Calculated properties

According to transition-state theory on optB88-vdW//r2SCAN+rVV10, the reaction O-H* + Hf(NO3)4 → O-Hf(NO3)3* + HNO3 at a full inhibitor layer of (dimethylamino)trimethylsilane (bound by SiMe3(NMe2) + H* → SiC3H9* + C2H7N; 2.5 per nm²) on amorphous HfO2 with 6.7 OH per nm² (1.19 nm² cell, gas at 10 Pa) (remark: not checked against measurements; from a constrained structure, not a true saddle; one patch of a glass that a learned potential made; with estimated vibrations) has a log10 of the net turnover frequency in s⁻¹ at 150 °C, neglecting competing reactions of -7.0, a log10 of the net turnover frequency in s⁻¹ at 250 °C, neglecting competing reactions of -6.4 and a log10 of the net turnover frequency in s⁻¹ at 350 °C, neglecting competing reactions of -6.0.

According to transition-state theory on rev-vdW-DF2//r2SCAN+rVV10, MoO2Cl2 adsorbed on a full inhibitor layer of iodoethane (bound by EtI → C2H5* + I*; 2.6 per nm²), less one molecule per cell, on bare molybdenum(110) (simulation cell cross-section 1.54 nm²) (remark: not checked against measurements; its electronic state is in doubt; with estimated vibrations) has an Arrhenius activation energy of molecular desorption at 400 °C of 3.19 eV, a log10(k_des/s⁻¹) for molecular desorption at 250 °C of -12.6, a log10(k_des/s⁻¹) for molecular desorption at 400 °C of -5.7 and a log10(k_des/s⁻¹) for molecular desorption at 550 °C of -1.4.

According to transition-state theory on optB88-vdW//r2SCAN+rVV10, the reaction [C4H9S]* + ZrCp(NMe2)3 → NMe2* + [C4H9S]Zr(C5H5)(NMe2)2 (ZrCp(NMe2)3 = (cyclopentadienyl)tris(dimethylamido)zirconium) at a full inhibitor layer of butanethiol (bound by BuSH → C4H9S* + ½ H2; 5.6 per nm²), less one molecule per cell, on bare TiN(100) (1.78 nm² cell, gas at 10 Pa) (remark: not checked against measurements; from a constrained structure, not a true saddle; its electronic state is in doubt; the reference layer relaxed to a lower form; with estimated vibrations) has an activation energy for reaction out of the adsorbed state from the Arrhenius equation at 250 °C of 4.84 eV and a log10 of the surface reaction rate constant relative to the adsorbed state, k in s⁻¹, T = 250 °C of -38.5.

At the r2SCAN+rVV10 level, the reaction O-H* + MoO2Cl2 → O-MoO2Cl* + HCl at a full inhibitor layer of octylphosphonic acid (bound by OctPO3H2 + OH* → PC8H18O3* + H2O; 4.1 per nm²), less one molecule per cell, on amorphous SiO2 with 4.1 OH per nm² (1.45 nm² cell) (remark: not checked against measurements; one patch of a glass that a learned potential made; the reference layer relaxed to a lower form; the slab has a lower form) shows an energy of the adsorbed products relative to the separated reactants of -0.43 eV.

According to transition-state theory on optB88-vdW//r2SCAN+rVV10, the reaction [C2H3O2]* + Ru(C6H6)(chd) → [C2H3O2]Ru(C6H6)* + chd (Ru(C6H6)(chd) = (benzene)(1,3-cyclohexadiene)ruthenium) at a full inhibitor layer of acetic acid (bound by AcOH → C2H3O2* + ½ H2; 7.6 per nm²) on bare Ru(0001) (1.57 nm² cell, gas at 10 Pa) (remark: not checked against measurements; from a constrained structure, not a true saddle; the true top may be higher; with estimated vibrations) has a base-10 logarithm of the reactive sticking coefficient, 250 °C of -27.4.

According to r2SCAN+rVV10, (2,4-dimethylpentadienyl)(ethylcyclopentadienyl)ruthenium adsorbed on a full inhibitor layer of acetylacetone (enol) (bound by Hacac → C5H7O2* + ½ H2; 2.7 per nm²) on bare copper(111) (simulation cell cross-section 1.48 nm²) (remark: not checked against measurements) has an energy of molecular adsorption, with negative values meaning bound of -0.72 eV.

According to RPBE//r2SCAN+rVV10, the reaction SiMe3(NMe2) → SiMe3* + NMe2* (SiMe3(NMe2) = (dimethylamino)trimethylsilane) on bare cubic TaN(100), distorted (1.54 nm² cell) (remark: r2SCAN+rVV10 missed its lab check on barriers; a structure isn't fully relaxed; its electronic state is in doubt; the ideal slab's distortion is peculiar to this cell; the saddle may be that of another motion) has a reaction barrier from the adsorbed state of 0.40 eV and a ΔE‡ relative to the separated reactants of 1.15 eV.

At the transition-state theory on optB88-vdW//r2SCAN+rVV10 level, the reaction C6H6N* + H2O → aniline + OH* at a full inhibitor layer of aniline (bound by aniline → C6H6N* + ½ H2; 2.7 per nm²) on bare tungsten(110) (in-plane cell area 1.48 nm², pressure of the gas 10 Pa) (remark: r2SCAN+rVV10 missed its lab check on layers' densities and losses) shows an activation energy for reaction out of the adsorbed state from the Arrhenius equation at 250 °C of 0.38 eV, a log10 of the surface reaction rate constant relative to the adsorbed state, k in s⁻¹, T = 250 °C of 7.4, a log kb (base 10, backward reaction, s⁻¹) at 250 °C of 5.3, a kB T² d ln k_des/dT for the gaseous product at 250 °C of 2.08 eV, a log10(k_des/s⁻¹) of the gaseous product at 250 °C of -0.1 and a base-10 logarithm of the reactive sticking coefficient, 250 °C of -10.6.

At the transition-state theory on optB88-vdW//r2SCAN+rVV10 level, the reaction Mo(MeCp)(CO)(NO)* + H2 → MoH(MeCp)(CO)(NO)* + H* (with that H on an atom that held the fragment, with further changes of bonds) on amorphous MoO3 with 4.1 OH per nm² (a model of molybdenum's native oxide), carrying the product of Mo(MeCp)(CO)2(NO) → Mo(MeCp)(CO)(NO)* + CO (in-plane cell area 1.46 nm², pressure of the gas 10 Pa) (remark: not checked against measurements; a spin crossing wasn't calculated; one patch of a glass that a learned potential made; other bonds change too; the precursor's own reaction is doubtful) shows a log kb (base 10, backward reaction, s⁻¹) at 250 °C of 3.8.

According to optB88-vdW//r2SCAN+rVV10, tetrakis(dimethylamido)hafnium adsorbed on a full inhibitor layer of 1,2-ethanedithiol (bound by ethanedithiol + NH2* → C2H5S2* + NH3; 3.4 per nm²), less one molecule per cell, on non-crystalline Si3N4 with 4.3 surface NH2 and 4.3 surface NH per square nanometer (simulation cell cross-section 1.16 nm²) (remark: not checked against measurements; one patch of a glass that a learned potential made; the reference layer relaxed to a lower form; the slab has a lower form) has an energy of molecular adsorption, with negative values meaning bound of -1.17 eV.

At the HSE06-D3(BJ)//r2SCAN+rVV10 level, the reaction Ru(PhEt)(Et-chd) → Ru(PhEt)* + Et-chd (Ru(PhEt)(Et-chd) = (1-ethyl-1,4-cyclohexadiene)(ethylbenzene)ruthenium) on Cl-passivated Si(100)-2×1 with each dimer atom bonded to one Cl (simulation cell cross-section 1.18 nm²) (remark: r2SCAN+rVV10 missed its lab check on barriers; a lower path may exist; a spin crossing wasn't calculated; an electron probably moves on adsorption; crowded by its periodic images; its electronic state is in doubt) shows a reaction barrier from the adsorbed state of 1.66 eV.

At the optB88-vdW//r2SCAN+rVV10 level, tricarbonyl(trimethylenemethane)ruthenium adsorbed on a full inhibitor layer of aniline (bound by aniline → C6H6N* + H*; 2.7 per nm²), less one molecule per cell, on bare noncrystalline Al2O3 (simulation cell cross-section 1.11 nm²) (remark: not checked against measurements; one patch of a glass that a learned potential made) shows an energy of molecular adsorption, with negative values meaning bound of -1.19 eV.

At the transition-state theory on optB88-vdW//r2SCAN+rVV10 level, H2O adsorbed on a full inhibitor layer of butanethiol (bound by BuSH + OH* → C4H9S* + H2O; 5.7 per nm²) on wz-CoO(0001) with 5.7 bridging OH nm⁻², as a model of the native oxide on cobalt (in-plane cell area 1.40 nm², pressure of the gas 10 Pa) (remark: r2SCAN+rVV10 missed its lab check on layers' densities and losses; includes a rearrangement of the surface; may be too slow, as its settled product isn't used; this method nearly closes the oxide's gap) shows a log₁₀ of the equilibrium fractional surface coverage of the undissociated molecule at 250 °C, reactions excluded of -13.4.